DFT results

When ordered Cs1.5Li0.5CuBr4 (No. 12) is calculated with r²SCAN+U+rVV10, the electrons per atom (filled shells, Cs 5p) is 6.0, the band centre from the valence band top (filled shells, Cs 5p) is -6.85 eV, the electrons per atom (filled shells, Cu 3d) is 9.4, the band centre from the valence band top (filled shells, Cu 3d) is -3.41 eV, the electrons per atom (filled shells, Br 4p) is 5.6 and the band centre from the valence band top (filled shells, Br 4p) is -1.50 eV.
We ran DFT-r2SCAN on YPtAg (No. 2) and found that its electrons per atom (filled shells, Y 4d) is 2.1, its band centre from the Fermi level (filled shells, Y 4d) is -2.63 eV, its electrons per atom (filled shells, Pt 5d) is 9.1, its band centre from the Fermi level (filled shells, Pt 5d) is -3.11 eV, its electrons per atom (filled shells, Ag 4d) is 9.8 and its band centre from the Fermi level (filled shells, Ag 4d) is -4.97 eV.
When Hf2GeAs (P4/mmm) is calculated with DFT-r2SCAN, the electrons per atom (filled shells, Hf 5d) is 3.0, the band centre from the Fermi level (filled shells, Hf 5d) is -3.47 eV, the electrons per atom (filled shells, Ge 4s) is 1.3, the band centre from the Fermi level (filled shells, Ge 4s) is -9.45 eV, the electrons per atom (filled shells, Ge 4p) is 3.1 and the band centre from the Fermi level (filled shells, Ge 4p) is -3.14 eV.
We ran r²SCAN+U+rVV10 on Rb2MnBr5 (I4mm) and found that its electrons per atom (filled shells, Rb 4p) is 6.0, its band centre from the valence band top (filled shells, Rb 4p) is -9.85 eV, its electrons per atom (filled shells, Mn 3d) is 5.2, its band centre from the valence band top (filled shells, Mn 3d) is -3.81 eV, its electrons per atom (filled shells, Br 4p) is 5.5 and its band centre from the valence band top (filled shells, Br 4p) is -1.88 eV.